[r2SCAN+rVV10] β-MoTe2(001)/magnesium sulfide (100) interface (remark: this method failed a lab check: work of separation): work of separation = 0.283 J/m²
[r2SCAN+rVV10] KLaO2(10-14)/molybdenum trioxide (100) interface: work of separation = 0.539 J/m², shortest distance across = 2.91 Å, interface dipole = -2.50 eV
[r2SCAN+rVV10] cobalt(0001)/Sr-terminated strontium zirconate (101) interface: spacing = 2.52 Å
[r2SCAN+rVV10 with HSE06 band edges] single-layer tungsten diselenide/titanium(0001) interface (remark: this method failed a lab check: a barrier's change between two contacts, against spectra): electron barrier = 0.747 eV, hole barrier = 1.00 eV
[HSE06 with spin–orbit coupling] GaPSb (Sb content 50%)/aluminum phosphide heterojunction grown on GaAs0.625P0.375(110): electron barrier from the first layer into the second = -0.0817 eV, hole barrier from the first layer into the second = 1.49 eV, calculated first layer's gap = 0.725 eV, calculated second layer's gap = 2.14 eV
[r2SCAN+rVV10 with HSE06 band edges] calcium sulfide (100)/silicon diselenide (010) heterostructure, lattice match 2: valence offset (film less substrate) = 0.889 eV, conduction offset (film less substrate) = 1.63 eV
[r2SCAN+rVV10] Pbam Ti9Se2(010) on Pm-3m RuAl(100): work of separation = 4.77 J/m², shortest distance across = 2.33 Å, contact potential = -0.446 eV
[r2SCAN+rVV10 with HSE06 band edges] copper dialuminide (101) contact on silicon(100) (remark: this method failed a lab check: a barrier's change between two metals on one substrate): electron barrier = 0.551 eV, hole barrier = 0.565 eV
[r2SCAN+rVV10] germanium(111)/trigonal praseodymium(III) oxide (0001) interface: work of separation = 0.636 J/m², shortest distance across = 3.26 Å, interface dipole = 0.232 eV
[r2SCAN+rVV10 with HSE06 band edges] I4/mmm Sr3Ti2O7(001) on R-3m SrCN2(01-12): valence offset (film less substrate) = -0.283 eV, conduction offset (film less substrate) = -1.24 eV
[r2SCAN+rVV10] tungsten(110)/calcium titanate (100) interface: spacing = 1.44 Å
[r2SCAN+rVV10 with HSE06 band edges] Bi3Se4(0001) contact on cadmium chloride (0001) (remark: this method failed a lab check: a barrier's change between two metals on one substrate): electron barrier = 0.988 eV, hole barrier = 3.87 eV